DFT results

crystal  system  theory  remark  slab deformation energy [eV]  deformation energy of the adsorbate [eV]  interaction energy of the deformed adsorbate and surface [eV]  ΔEc,nl on adsorption (nonlocal dispersion term) [eV]
W(CO)6 on the wurtzite ZnO (10-10) surface, bare  non-dissociative adsorption, θ = 0.75 nm⁻²  r²SCAN+rVV10  -  1.39  1.71  -4.65  -0.62
SiMe3(NHSiMe3) adsorbed on amorphous HfO2 with 6.7 F per nm²  coverage 0.84 per nm², intact  r²SCAN+rVV10  one small patch, and a learned potential made the glass; the surface is metastable, as it has a lower form  0.29  0.56  -2.41  -0.69
aniline adsorbed on GaN(0001), with three F for every four top Ga atoms  non-dissociative adsorption, θ = 0.95 nm⁻²  r²SCAN+rVV10  the slab has an unscreened polarization field; a bond of the surface opens  2.59  0.25  -6.09  -0.59